MVS run on LaZnGa3, slab cut parallel to the (100) plane, ≈9 Å thick, Ga → Al substitution at the outermost Ga sites (remark: doubtful) finished: density of states N(E) averaged over approximately EF ± 0.2 eV = 0.447 states/eV per atom
hybrid DFT (HSE06) run on hexagonal Nb2GaN (No. 194), (11-20) surface plane, film 7.8 angstroms in thickness finished: density of states N(E) averaged over approximately EF ± 0.2 eV = 0.433 states/eV per atom
hybrid DFT (HSE06) run on cubic Sc6Sn2O (No. 225), (111) surface plane, film 15.3 angstroms in thickness finished: density of states N(E) averaged over approximately EF ± 0.2 eV = 0.964 states/eV per atom
DFT (PBEsol) run on Ti5Si (Cmmm), (100) surface, 3.9 Å film finished: density of states N(E) averaged over approximately EF ± 0.2 eV = 1.458 states/eV per atom
hybrid DFT (HSE06) run on trigonal NiAuIn2 (No. 164), (10-10) surface plane, film 7.2 angstroms in thickness (remark: doubtful) finished: density of states N(E) averaged over approximately EF ± 0.2 eV = 0.379 states/eV per atom
hybrid DFT (HSE06) run on orthorhombic Y2FeNiGe4 (No. 38) finished: density of states N(E) averaged over approximately EF ± 0.2 eV = 0.396 states/eV per atom
DFT (r2SCAN) run on rhombohedral iridium (Ir) (No. 166), (10-11) surface plane, film 11.7 angstroms in thickness finished: density of states N(E) averaged over approximately EF ± 0.2 eV = 1.205 states/eV per atom
optB88-vdW run on rhombohedral YZrHCl (No. 160), (11-20) surface plane, film 5.3 angstroms in thickness finished: density of states N(E) averaged over approximately EF ± 0.2 eV = 1.013 states/eV per atom
DFT (r2SCAN) run on orthorhombic Sc2SbSe (No. 62), (001) surface plane, film 13.4 angstroms in thickness finished: density of states N(E) averaged over approximately EF ± 0.2 eV = 0.843 states/eV per atom
DFT-LDA run on LaPd4In2, slab cut parallel to the (101) plane, thickness t ≈ 9 Å (ordered-cell indices), Sn substitution at the outermost In sites finished: density of states N(E) averaged over approximately EF ± 0.2 eV = 0.460 states/eV per atom
DFT (PBEsol) run on orthorhombic Mn3Ga2Al (No. 65), (100) surface plane, film 5.7 angstroms in thickness finished: density of states N(E) averaged over approximately EF ± 0.2 eV = 0.879 states/eV per atom, near-EF spin polarization = -0.55 %, maximum local spin moment = 3.032 Bohr magnetons
DFT (r2SCAN) run on orthorhombic TaRh2 (No. 65), (010) surface plane, film 11.9 angstroms in thickness finished: density of states N(E) averaged over approximately EF ± 0.2 eV = 0.539 states/eV per atom
DFT (PBEsol) run on cubic HgTl (No. 221), (110) surface plane, film 13.3 angstroms in thickness finished: density of states N(E) averaged over approximately EF ± 0.2 eV = 0.437 states/eV per atom
r2SCAN+rVV10 run on tetragonal Hf2NiZnN (No. 129), (101) surface plane, film 13.0 angstroms in thickness finished: density of states N(E) averaged over approximately EF ± 0.2 eV = 0.522 states/eV per atom
HSEsol run on cubic MgAgBi (No. 216), (110) surface plane, film 16.4 angstroms in thickness finished: density of states N(E) averaged over approximately EF ± 0.2 eV = 0.141 states/eV per atom
hybrid DFT (HSE06) run on hexagonal Ca3Sn (No. 194), (10-10) surface plane, film 12.3 angstroms in thickness finished: density of states N(E) averaged over approximately EF ± 0.2 eV = 0.291 states/eV per atom
rMS-RPBEl run on cubic YAuCuIn (No. 216) finished: density of states N(E) averaged over approximately EF ± 0.2 eV = 0.373 states/eV per atom, Fermi velocity averaged over the Fermi surface = 7.315 10⁵ m/s
HSEsol run on Fe4PtNi, (110) film, about 8 Å thick (on the ordered crystal's own axes), with Co for the outermost Fe finished: density of states N(E) averaged over approximately EF ± 0.2 eV = 0.293 states/eV per atom, near-EF spin polarization = -39.57 %, maximum local spin moment = 3.297 Bohr magnetons
DFT (r2SCAN) run on tetragonal Sr2RuCuO6 (No. 87), (100) surface plane, film 10.5 angstroms in thickness finished: density of states N(E) averaged over approximately EF ± 0.2 eV = 0.213 states/eV per atom, near-EF spin polarization = 42.76 %, maximum local spin moment = 1.587 Bohr magnetons
vdW-DF-cx run on monoclinic Pt4Ag (No. 12), (001) surface plane, film 12.0 angstroms in thickness finished: density of states N(E) averaged over approximately EF ± 0.2 eV = 1.506 states/eV per atom
optB88-vdW run on trigonal BaSc2S3 (No. 164) finished: density of states N(E) averaged over approximately EF ± 0.2 eV = 0.487 states/eV per atom, VRH shear modulus G = 43.37 GPa, polycrystalline Young's modulus (Hill) = 109.6 GPa, second-order elastic constant C11 = 129.3 GPa, second-order elastic constant C12 = 38.20 GPa, second-order elastic constant C13 = 61.24 GPa
DFT (PBEsol) run on TiTaCo2 (P4/mmm) finished: density of states N(E) averaged over approximately EF ± 0.2 eV = 0.802 states/eV per atom, Fermi velocity averaged over the Fermi surface = 3.053 10⁵ m/s, VRH shear modulus G = 79.67 GPa, polycrystalline Young's modulus (Hill) = 213.7 GPa, second-order elastic constant C11 = 348.4 GPa, second-order elastic constant C12 = 156.4 GPa
r2SCAN+rVV10 run on tetragonal NaFeP (No. 129) finished: density of states N(E) averaged over approximately EF ± 0.2 eV = 0.368 states/eV per atom
HISS run on trigonal Mg6Pd2Zn (No. 164), (11-20) surface plane, film 6.9 angstroms in thickness finished: density of states N(E) averaged over approximately EF ± 0.2 eV = 0.376 states/eV per atom